Calculated properties

| Compound | Space group | System | Theory | Remark | Result |
|---|---|---|---|---|---|
| silicon at the Σ13 (431) symmetric tilt boundary about the [-111] axis in fcc copper | - | substitutional solute on the Cu site, 3.07 atoms nm⁻² | r2SCAN + Landauer transport | this method missed its lab check on pure metals' clean boundaries; may not be converged | specific resistance added to the clean boundary's 0.158 fΩ m²; specific resistance 0.300 fΩ m²; mean electron reflection probability 25.7 %; Landauer conductance per area 0.8582 ×10¹⁵ S/m² |
| vanadium nitride (VN) | P-6m2, #187 | Cl_{i} migration, Cl on the N site with that atom kicked out in the ground state, at the highest saddle point for 3D diffusion, where Cl has 3 N and 4 V neighbors | r2SCAN meta-GGA | - | Bader charge of Cl -0.48 e; Bader volume of Cl 10.3 Å³ |
| (001)-oriented ferroelectric KNbO3 film (P4mm) sandwiched between short-circuited nickel-terminated NiAl(001) electrodes | - | 16 cation planes thick, ending in NbO2 below and KO above, CsCl-type NiAl strained to fit the film, abrupt single-domain model, polarized toward the top interface, reached by spontaneous reversal from the opposite polarity | r2SCAN+rVV10 | not checked against measurements | out-of-plane strain in the film's middle (relative to the bulk at the same in-plane lattice) -0.2 %; mean out-of-plane polar cation-anion offset in the bulk 0.14 Å |
| amorphous In-Ga oxide (In:Ga = 3:1) | - | O atom (bonded to 2 In and 1 Ga at 1.82 to 2.26 Å), defect-free, quenched sample 6 | r2SCAN meta-GGA | such values missed their lab check; a learned potential made the glass | quadrupole coupling C_Q of ¹⁷O 4.94 MHz; field-gradient asymmetry η 0.60 |
| amorphous In-Ga-Zn oxide (In:Ga:Zn = 2:1:3) | - | O atom (bonded to 2 In and 1 Zn; 3.98 Å from the defect) at an O vacancy holding one H (charge +1; as H on metal; the missing O was bonded to 2 In and 2 Zn; nearest metals Zn at 2.0 Å, In at 2.1 Å, In at 2.4 Å, Zn at 2.5 Å and Zn at 3.5 Å) | r2SCAN meta-GGA | such values missed their lab check; a learned potential made the glass | quadrupole coupling C_Q of ¹⁷O 4.18 MHz; field-gradient asymmetry η 0.56 |
| non-crystalline In-Ga oxide of metal composition In:Ga = 1:5 | - | In atom (bonded to 5 O; 3.90 Å from the defect) at interstitial H (charge -1; as a hydroxyl; nearest metals Ga at 2.3 Å, Ga at 2.5 Å, Ga at 2.6 Å, Ga at 2.7 Å and Ga at 2.9 Å) | r2SCAN meta-GGA | not checked against measurements; a learned potential made the glass; metals trap two of the electrons, and in HSE06 such forms are almost never as stable as charge +1; includes a lasting rearrangement of the glass; without the cell's charged background, about 0.2 eV higher per unit of positive charge; with the core hole its sign may differ | initial-state In 1s binding-energy shift (relative to its element's mean in the defect-free film) -0.01 eV; initial-state In 1s binding-energy shift (relative to the same atom without the defect) -0.24 eV |
| the gas-phase dissociative ionization e⁻ + MoCl5(SMe) → MoCl5 + SMe⁺ (rearranged) + 2 e⁻ | - | - | B2GP-PLYP-D3(BJ)//ωB97X-D3(BJ) | not checked against measurements | thermochemical threshold energy at 0 K 8.74 eV |
| AlH(CH3)2 on the Al-terminated (110) surface of γ-TiAl bearing 7.3 I atoms per nm² | - | 1.37 nm² of surface per periodic cell | RPBE//rev-vdW-DF2 | the same calculation in rev-vdW-DF2 missed its lab check on clean surfaces; the surface itself rearranges; the layer rearranges into a lower form than its reference; an adsorbed state may be short-lived; the layer has a lower arrangement that the search missed; the search may have missed a lower arrangement of the layer; may include a further rebuilding of the surface | adsorption energy (negative if bound) -0.13 eV |
| tetragonal HfO2:Ti (P42/nmc, Ti at 12.5% of cations) | - | in-plane cell vectors of the polar phase's (111) plane scaled by -2% biaxial strain, own orientation of lowest energy, one special quasi-random Hf28Ti4O64 cell | DFT (PBEsol) | the same calculation in r2SCAN+rVV10 missed its lab check; the tetragonal cell is distorted, and is tetragonal only on average | energy relative to the polar Pca21 film 8.2 meV per formula unit |
| single Sb adatom on bare CoSi2(111), ending in a Si-Co-Si trilayer | - | - | transition-state theory on rev-vdW-DF2 with r2SCAN+rVV10's prefactor | the same calculation in r2SCAN+rVV10 missed its lab check on barriers | rate per path of hopping in the easiest direction (25 °C) 1000 s⁻¹; rate per path of hopping in the easiest direction (100 °C) 74000 s⁻¹; rate per path of hopping in the easiest direction (250 °C) 1e+07 s⁻¹; rate per path of hopping in the easiest direction (400 °C) 1.5e+08 s⁻¹ |
| gaseous LaCl2Br | - | name: bromodichlorolanthanum | binary-encounter-Bethe (BEB) theory on G0W0 levels//ωB97X-D3(BJ) | not checked against measurements | peak total electron-impact ionization cross section 16.8 Å²; electron energy at the peak of the ionization cross section 64 eV |
| bare, unpassivated (001) surface of the monoclinic polymorph of HfO2 | - | F atom (bonded to B, and to Hf of the surface; F-B 1.45 Å, F-surface Hf 2.29 Å) of intact adsorbed BF3, coverage 0.95 × 10¹⁴ cm⁻² | r2SCAN+rVV10 | the surface is metastable, as it has a lower form; partly dissociated, with a bond stretched by over 18%; at best metastable, as a reacted form is lower; a bond of the surface opens | height above the adsorbate-free surface's top heavy atom 0.7 Å |
| breaking of the Si-Si bond by HF in aqueous solution (SiGe modeled as the cluster Si(OH)3-Si(SiH3)2GeH3) | - | microsolvated by 3 extra waters, 1 mol/L etchant, associative route | ωB97M-V/SMD//B3LYP-D4 | this method missed its lab check | Gibbs energy of the reactant complex relative to the separated reactants (25 °C) 19.5 kJ/mol; Gibbs energy of the first transition state relative to the separated reactants (Si-F forms, 25 °C) 47.5 kJ/mol; Gibbs energy of the first intermediate relative to the separated reactants (adduct, 25 °C) 37.0 kJ/mol; Gibbs energy of the second transition state relative to the separated reactants (Si-Si breaks, 25 °C) 49.8 kJ/mol; Gibbs energy of the second intermediate relative to the separated reactants (with the bond broken and a new group on the center, 25 °C) 31.3 kJ/mol; Gibbs energy of the product complex relative to the separated reactants (25 °C) -102.1 kJ/mol |
| rutile SnO2 | P4_2/mnm, #136 | complex formed by an In-for-Sn substitution and a F-for-O substitution (In_{Sn}–F_{O}), charge-state-specific ground-state geometry | HSE06 hybrid DFT | not checked against measurements | change in formation energy at a hydrostatic volume change of -1.5% (charge 0) 90 meV; change in formation energy at a hydrostatic volume change of +1.5% (charge 0) -90 meV; change in formation energy at -2% biaxial strain in the (001) plane (charge 0) 125 meV; change in formation energy at +2% biaxial strain in the (001) plane (charge 0) -131 meV; change in formation energy at -1% strain under uniaxial stress along [100] (charge 0) 13 meV; change in formation energy at +1% strain under uniaxial stress along [100] (charge 0) -15 meV |
| gaseous SnH2I2 | - | name: dihydridodiiodotin | binary-encounter-Bethe (BEB) theory on Hartree-Fock orbitals with an ωB97M-V threshold | this method missed its lab check | peak total electron-impact ionization cross section 15.0 Å² |
| wurtzite AlN with 8.33% Ga and 8.33% La on the cation sublattice | - | stress-free, one Al40Ga4La4N48 SQS, homogeneous ferroelectric reversal along the path through the layered-hexagonal nonpolar reference | DFT (PBEsol) | not checked against measurements | switching barrier 256.4 meV per formula unit; energy of the reversed state relative to the start, with the dopants left in place 4.8 meV per formula unit; spontaneous polarization (half the charge switched along c) 126.8 μC/cm² |
| water-induced Si–H scission in the Si model cluster Si(SiH3)3-H under aqueous conditions | - | extra explicit H2O: 2, medium: pure water, mechanism: direct with no adduct | ωB97M-V/SMD//B3LYP-D4 | this method missed its lab check | electronic energy of the reactant complex relative to the separated reactants -20.2 kJ/mol; electronic energy of the transition state relative to the separated reactants (Si-O forms, Si-H breaks and 3 H transfers) 113.8 kJ/mol; electronic energy of the product complex relative to the separated reactants -42.1 kJ/mol |
| non-crystalline Ga-Zn oxide of metal composition Ga:Zn = 1:1 | - | Ga atom (bonded to 4 O; 3.50 Å from the defect) at an O vacancy holding one H (charge +1; as H on metal; the missing O was bonded to 2 Ga and 1 Zn; nearest metals Ga at 1.5 Å, Ga at 2.1 Å, Zn at 2.3 Å, Ga at 3.3 Å and Ga at 3.4 Å) | HSE06 on r2SCAN geometries | such values missed their lab check; a learned potential made the glass; the sign means little, as η is near 1 | quadrupole coupling C_Q of ⁷¹Ga 10.2 MHz |
| Mo | Im-3m | solute Ga on the (110) surface, unreconstructed, with the step along [1-11], on the vicinal (5 4 -1) surface with terraces 11.5 Å wide, one Ga per 8.1 Å of step | DFT (PBEsol) | the same calculation in r2SCAN+rVV10 missed its lab check | binding energy to the step (from its best terrace site to its best step site, positive if it gathers at steps) 0.21 eV; change in the step energy per length (on moving the Ga from the terrace to the step) -26 meV/Å; log10 of the ratio of its best step site's occupancy to its best terrace site's (dilute Boltzmann estimate at 25 °C) 3.5; log10 of the ratio of its best step site's occupancy to its best terrace site's (dilute Boltzmann estimate at 200 °C) 2.2; log10 of the ratio of its best step site's occupancy to its best terrace site's (dilute Boltzmann estimate at 400 °C) 1.6 |
| Ge at the Ru(0001)/TiN(111) coincidence interface with N-terminated TiN | - | Γ = 1/1.01 atoms/nm², 16:13 interface supercell, twisted by 13.9°, TiN lattice strained 0.3% and 0.3% | RPBE | the same calculation in r2SCAN missed its lab check; an idealized interface, with no sites tried inside the TiN | Rice-Wang change in the work of separation per solute atom (negative if embrittling) (solute on the Ru fracture surface) -1.21 eV |
| non-crystalline Ga-Zn oxide of metal composition Ga:Zn = 2:1 | - | O atom (bonded to 2 Ga and 1 Zn; 3.38 Å from the defect) at interstitial H (charge +1; as a hydroxyl; nearest metals Ga at 2.2 Å, Ga at 2.4 Å, Ga at 2.6 Å, Ga at 3.1 Å and Zn at 3.3 Å) | HSE06 on r2SCAN geometries | such values missed their lab check; a learned potential made the glass | quadrupole coupling C_Q of ¹⁷O 6.53 MHz |
| 3C-SiC | F-43m | Au on Si's site, 3C polytype, charge -1, spin 1, about C3v symmetry, nucleus: C with 3 Si at 1.81 to 1.82 Å and 1 Au at 2.11 Å, 2.11 Å from the atom with the most spin | HSE06 hybrid DFT | the ground state is unsure | principal ¹³C hyperfine value (smallest in size) -2.62 MHz; principal ¹³C hyperfine value (middle in size) -2.62 MHz; principal ¹³C hyperfine value (largest in size) -7.11 MHz; core-polarization part of the isotropic ¹³C hyperfine coupling -1.56 MHz |
| amorphous In-Ga oxide (In:Ga = 2:1) | - | Ga atom (bonded to 5 O at 1.84 to 2.22 Å), defect-free, quenched sample 6 | HSE06 on r2SCAN geometries | such values missed their lab check; a learned potential made the glass | quadrupole coupling C_Q of ⁷¹Ga -26.4 MHz |
| homogeneous gas reaction in which SiH2I2 and BBr3 swap ligands to yield SiHBrI2 and BHBr2 | - | - | CCSD(T)//ωB97X-D3(BJ) | not checked against measurements; its basis overbinds saddles with such heavy atoms, so the barrier is probably too low | activation enthalpy at 298 K (from separated reactants, singlet path) 76.6 kJ/mol |
| O vacancy near the interface of amorphous Al2O3 on single-layer WSe2 | - | 1.7 Å into the amorphous Al2O3 from interface 1, total charge 0, reaction: the O vacancy + H2 → 2 H on its cations | HISS + transition-state theory with a kT/h prefactor | one path at one site in one model; an end point may not be fully relaxed; may include a change elsewhere in the stack; not checked against measurements | log10 of the zero-point-corrected forward rate per second (at 125 °C) -1.1; log10 of the zero-point-corrected forward rate per second (at 400 °C) 4.9; log10 of the zero-point-corrected reverse rate per second (at 125 °C) -9.9; log10 of the zero-point-corrected reverse rate per second (at 400 °C) -0.4 |
| reaction Ru(C2H5)Cp(CO)2* → Ru(C2H5)(CO)2* + (Cp)* on Ru(0001) precovered with 5.0 O per nm² | - | 1.59 nm² of surface per periodic cell | harmonic transition-state theory on r2SCAN+rVV10//rev-vdW-DF2 | the same calculation in rev-vdW-DF2 missed its lab check on clean surfaces' barriers; the barrier may be too high, as the path starts above the reactants' lowest state; DFT didn't follow the whole path; may be too fast, as any rise to the separated fragments isn't counted | log10 of the forward rate constant in s⁻¹ (200 °C) 1.4; log10 of the forward rate constant in s⁻¹ (300 °C) 3.3; log10 of the forward rate constant in s⁻¹ (400 °C) 4.7; log10 of the reaction probability per collision from the gas (300 °C, if the layer doesn't block it) 0.0 |
| anatase TiO2 | I4_1/amd, #141 | Y-for-Ti substitution (Y_{Ti}), spin-polarized, total moment 1 μB at charge state 0 and 0 μB at charge state -1 | HSE06 + one-dimensional multiphonon theory | the same atoms are lower as another defect; the host also self-traps holes; from an extrapolated curve; near or past the s-wave limit, so it only shows fast capture; such values missed their lab check badly, and real capture can be far faster | direct multiphonon capture cross-section at 300 K (hole capture at charge -1) 1.7e-14 cm²; direct multiphonon capture cross-section at 150 K (hole capture at charge -1) 3.1e-14 cm²; direct multiphonon capture cross-section at 450 K (hole capture at charge -1) 1.2e-14 cm²; direct multiphonon capture coefficient at 300 K (hole capture at charge -1) 1.7e-07 cm³/s; activation energy of the capture cross-section near 300 K (hole capture at charge -1) -0.02 eV |
| bilayer of GaSe-type GaInS2 (S-Ga-In-S from the bottom) in AbbA BccB stacking | - | anion positions in capital letters, lowest atomic plane first | DFT-LDA | not checked against measurements | interlayer spacing between the facing atomic planes 2.888 Å; electrostatic potential step (vacuum above minus below) -749.4 mV; interlayer shear mode of rigid layers 17.0 cm-1; interlayer breathing mode of rigid layers 28.5 cm-1 |
| As vacancy near the As-terminated GaAs(001)/Al2O3 interface | - | 6.5 Å into the GaAs from interface 1, the upper As-terminated (001) face of GaAs against Al2O3, at a site bonded to 4 Ga | HISS | one site in one model; a metastable level in HSE06; the defect moves or rebonds away from this site; not converged with the cell's size; the same calculation in HSE06 missed its lab check | transition level above valence band of GaAs (-1/-2) 1.22 eV; transition level above valence band of GaAs (-2/-3) 0.70 eV |
| CH3O on Rh(211) in the presence of preadsorbed EtCp (1.7 ligands/nm²) | - | 1.78 nm² of surface per periodic cell | rev-vdW-DF2 | this method missed its lab check on clean surfaces | formation energy (against CH4(g), H2O(g) and H2(g)) 0.41 eV |
| NiSi | Pnma | Ge-C pair (Ge on Si's site and C off-centre on a vacant Ni site), MnP type structure, 96-site supercell, 3.41 Å apart, on lattice sites 3.93 Å apart, sharing 1 host neighbour, C beside 4 Si and 1 Ni | r2SCAN meta-GGA | not checked against measurements; may include binding to the vacancy beside C | binding energy (positive if they attract) 0.029 eV |
| Si-I | - | substitutional Se (Se_{Si}), neutral charge state, defect density 1×10²⁰ cm⁻³ | HSE06 (partly with r2SCAN force constants) + T-matrix and Boltzmann transport | the same calculation in r2SCAN missed its lab check; rough, as its electronic state depends on the k-points; the force constants are rough | mean phonon-defect scattering rate from the mass change alone (1 THz) 0.093 ns⁻¹; mean phonon-defect scattering rate from the mass change alone (1.5 THz) 0.57 ns⁻¹; mean phonon-defect scattering rate from the mass change alone (2 THz) 2.5 ns⁻¹; mean phonon-defect scattering rate from the mass change alone (3 THz) 57 ns⁻¹; mean phonon-defect scattering rate from the mass change alone (4 THz) 87 ns⁻¹; mean phonon-defect scattering rate from the mass change alone (6 THz) 43 ns⁻¹ |